Simulation summary

rev-vdW-DF2 gives HCOOH on Cl-precovered Mo(110) (8.0 Cl/nm²) (1.12 nm² cell) (remark: this method missed its lab check on clean surfaces) a chemisorption or physisorption energy (negative if bound) of -0.50 eV and a shift in adsorption energy vs. the clean surface (positive if weaker) of 1.20 eV.
harmonic transition-state theory on RPBE//rev-vdW-DF2 gives the reaction of adsorbed Zn(C2H5) with adsorbed H to form adsorbed Zn and adsorbed C2H6 on Co(0001) a log10(k_f/s⁻¹) at 200 °C, per site at unit coverages of -5.2, a log10(k_f/s⁻¹) at 300 °C, per site at unit coverages of -2.0, a log10(k_f/s⁻¹) at 400 °C, per site at unit coverages of 0.2 and a log10(k_rev/s⁻¹) at 300 °C, per site at unit coverages of -2.0.
r2SCAN predicts that nitrogen incorporated on the oxygen sublattice (N_{O}) in monoclinic hafnium(IV) oxide (charge -1, at a 4-fold site of O, C1 symmetry, atom: the defect's N, with 4 Hf and 2 O as neighbours) has a highest local vibrational mode (LVM) frequency with only this atom allowed to move of 677 1/cm, a ν̃_E (intermediate-stiffness axis, all other atoms fixed) of 593 1/cm and an Einstein wavenumber along the softest principal axis (all other atoms fixed) of 553 1/cm.
r2SCAN+rVV10 gives polar orthorhombic ZrO2 (space group Pca2_1) with 6.25% of the cations replaced by Si and 6.25% by Ce (stress-free, one quasi-random Zr28Si2Ce2O64 cell) a mean Born dynamical charge of Si of 4.23 e, a mean Born dynamical charge of Zr of 5.38 e, a mean Born dynamical charge of Ce of 5.56 e and a mean Born dynamical charge of O of -2.66 e.
ωB97M(2)//PBE0-D3(BJ) predicts that the gas-phase reaction AlCl2(NHiPr) → AlCl2(NH2) + propene (remark: not checked against measurements) has a one-step activation enthalpy at 298 K of 319.7 kJ/mol.
transition-state theory on HSE06-D3(BJ)//r2SCAN+rVV10 predicts that the reaction O-SnBr3* + H2O → O-SnBr2(OH)* + HBr (co-reactant's ligand exchange; following O-H* + SnBr4 → O-SnBr3* + HBr; the grafted Sn is bonded to two O of the surface) on amorphous InGaZnO4 with 6.9 OH per nm² (1.16 nm² cell) (remark: r2SCAN+rVV10 missed its lab check on barriers; a lower path may exist; one patch of a glass that a learned potential made; the barrier may be largely the molecule's release from another site; the products lie above the transition state; the saddle may be that of another motion) has a base-10 logarithm of the rate constant (s⁻¹) at 400 °C, with the adsorbed state as the initial state of 1.8.
r2SCAN+rVV10 predicts that the reaction O-AlMe(OiPr)* + O3 → O-AlMe(OCMe2-OOOH)* (oxidant's insertion; following O-H* + AlMe2(OiPr) → O-AlMe(OiPr)* + CH4; the grafted Al is bonded to one O and one OH of the surface) on α-cristobalite SiO2(101) with single silanols (one OH per surface Si) at 4.9 per nm² (1.63 nm² cell) (remark: the saddle covers only part of the step) has a zero-point energy correction to the activation energy from the adsorbed state of -0.15 eV and a ΔZPE of the transition state relative to the separated reactants of -0.13 eV.
r2SCAN ΔSCF on r2SCAN+rVV10 geometries predicts that a P atom (in PH2; bonded to 2 H, and to Si of the surface) of reacted PH3 (split into PH2 (on Si) and H (on N)) on clean β-Si3N4(0001) surface (coverage 0.67 per nm²) (remark: not checked against measurements; the surface is metastable, as it has a lower form; other products may be lower) has a P 2p3/2 CLS relative to P coordinated to 3 H in an isolated PH3 molecule of -2.10 eV, a P 2p3/2 initial-state shift vs. P bound to 3 H in PH3(g) of -0.11 eV and a screening contribution to the P 2p3/2 binding energy shift with respect to P bound to 3 H atoms in gaseous PH3 of -1.99 eV.
r2SCAN+rVV10//rev-vdW-DF2 gives CH3CH(CH3)CH3* → CH3C(CH3)CH3* + H* on the Al-terminated RuAl(100) surface (remark: not checked against measurements) a reaction energy relative to isolated adsorbed species, without coadsorbate interactions of 0.38 eV.
transition-state theory on HSE06-D3(BJ)//r2SCAN+rVV10 gives the reaction Ru(tmm)(CO)3 → C7H5O3Ru* + H* (by C-H scission, and then H2O leaves to the gas, taking the surface's OH with it; Ru(tmm)(CO)3 = tricarbonyl(trimethylenemethane)ruthenium) on wurtzite CoO(0001) with 5.7 bridging OH per nm² (a model of native cobalt oxide) (1.40 nm² cell, gas at 10 Pa) (remark: r2SCAN+rVV10 missed its lab check on sticking probabilities; a lower path may exist; an upper limit; with estimated vibrations) a log10(r_net / s⁻¹) per site at 150 °C, competing reactions neglected of -10.5, a log10(r_net / s⁻¹) per site at 250 °C, competing reactions neglected of -7.9, a log10(r_net / s⁻¹) per site at 350 °C, competing reactions neglected of -6.2 and a log10(r_net / s⁻¹) per site at 450 °C, competing reactions neglected of -4.9.
r2SCAN+rVV10 predicts that the reaction C5H7O2* + H2O → Hacac + OH* at a full inhibitor layer of acetylacetone (enol) (bound by Hacac → C5H7O2* + ½ H2; 3.4 per nm²) on bare TiN(100) (1.78 nm² cell) (remark: this method missed its lab check on layers' densities and losses) has a ΔE_rxn (separated reactants → adsorbed products) of -0.40 eV, a reaction energy to the fully separated products, referenced to the separated reactants of 0.96 eV and a desorption energy E_des of the gas-phase product of 1.36 eV.
HSE06 ΔSCF gives an Al atom (bonded to 3 N at 1.88 to 1.91 Å; 1.9 Å from the defect's centre; 6.0 Å into the Al0.25Ga0.75N from the interface at the Ga face (0001) of Al0.25Ga0.75N) at an N vacancy (charge 0; spin moment 1 μB; 6.1 Å into the Al0.25Ga0.75N from the interface at the N face (000-1) of Al0.25Ga0.75N) in a stack of Al2O3 on (0001) Al0.25Ga0.75N (remark: atoms' shifts narrowly missed their lab check; one small model of the interface; the glass has partly ordered; the mean of any spin-split line; includes a move of the unpaired electrons, which photoemission may not show; the frozen core made Al's shifts 12% off in test molecules) an Al 2p core-level shift relative to the same atom in the defect-free structure of 0.18 eV.